LaAg6In6 in Immm; r2SCAN meta-GGA; formation energy: -0.25 eV/atom
CsK5I6 in C2/m; r2SCAN+rVV10; formation energy: -1.70 eV/atom
Sr8AuSb5 in I-4; r2SCAN+rVV10; formation energy: -1.21 eV/atom
K3PdSc2O6 in C2/m; r2SCAN meta-GGA; formation energy: -2.31 eV/atom
Pd12Ag6Se in R-3; r2SCAN meta-GGA; formation energy: -0.05 eV/atom
Ta3Mo in P4/nmm; r2SCAN meta-GGA; formation energy: -0.11 eV/atom
SrIrIO6 in P312; r2SCAN meta-GGA; formation energy: -1.23 eV/atom
SrYAu2Ga4 in Amm2; r2SCAN meta-GGA; formation energy: -0.64 eV/atom
Tl3Tm2BiSe6 in C2/m; r2SCAN+rVV10; formation energy: -1.23 eV/atom
platinum(II) sulfate in Cc; r2SCAN+rVV10; formation energy: -0.96 eV/atom
Rb4CuCo2O7 in P-1; r2SCAN+U; formation energy: -1.27 eV/atom
NaAlF5 in C2/c; r2SCAN meta-GGA; formation energy: -2.98 eV/atom
V2Se3S in P-6m2; r2SCAN+rVV10; formation energy: -0.89 eV/atom
C12H12Cl2CoN2 in P-1; r2SCAN+rVV10; formation energy: -0.15 eV/atom
Ba3CuSb2O9 in C2/m; r2SCAN meta-GGA; formation energy: -2.17 eV/atom
Co2Ni8Rh in C2/m; r2SCAN meta-GGA; formation energy: 0.00 eV/atom
YFe4Al in F-43m; r2SCAN meta-GGA; formation energy: -0.02 eV/atom
LaY2In2 in Cmcm; r2SCAN meta-GGA; formation energy: -0.48 eV/atom
Yb2Cu4As3 in P-62m; r2SCAN meta-GGA; formation energy: -0.69 eV/atom
SrMg2ZnSn in I4mm; r2SCAN meta-GGA; formation energy: -0.39 eV/atom
Na2ReCl6 in R-3; r2SCAN+rVV10; formation energy: -1.49 eV/atom
TiCoNiCu in Pmmm; r2SCAN meta-GGA; formation energy: -0.22 eV/atom
Bi2SeSI2 in Pm; r2SCAN+rVV10; formation energy: -0.47 eV/atom
Y5In in Amm2; r2SCAN meta-GGA; formation energy: -0.15 eV/atom